Q: What does PBEsol ΔSCF on r2SCAN+rVV10 geometries give for a surface Ru atom (bonded to O and 9 Ru, and to Br of the adsorbate; 1.1 Å below the adsorbate-free surface's top heavy atom; one of 3 alike) beside reacted SiBr4 (split into Br2Si (on O and Ru) and 2 × Br (on Ru)) on Ru(0001) surface with a 1/4 ML p(2×2) oxygen adlayer in hcp hollow sites (coverage 0.99 per nm²) (remark: its lab check passed, but had no case like this; other products may be lower)?
A: The Ru 3d5/2 XPS peak position on a Fermi-referenced binding-energy scale calibrated with one measured line is 280.09 eV and the binding energy offset of the ruthenium 3d5/2 photoemission peak from the substrate's own peak is 0.10 eV.

Task: estimate the PBEsol ΔSCF on r2SCAN+rVV10 geometries result for a surface Ru atom (bonded to 6 Al and 4 Ru, and to C of the adsorbate; 0.1 Å above the adsorbate-free surface's top heavy atom; one of 2 alike) beside intact adsorbed thiophene on bare RuAl(110) surface (coverage 1.00 per nm²) (remark: its lab check passed, but had no case like this; its calibration, in a metal, may not carry over; at best metastable, as a reacted form is lower).
Answer: Ru 3d5/2 XPS peak position on a Fermi-referenced binding-energy scale calibrated with one measured line 278.82 eV